Calculated properties

When interstitial oxygen in the asymmetric (2 -3 5)/(-1 0 -1) boundary with 104° misorientation in MnP-structured NiSi (number 3 of 156 candidate sites, most stable first, ranked by a machine-learned force field, solute areal density 0.79 nm⁻²) is calculated with r2SCAN (remark: not checked against measurements; the solute changed the boundary's structure; may depend on the cell's size), the energy change on segregation from the most stable site in bulk NiSi (negative for binding) is -1.89 eV.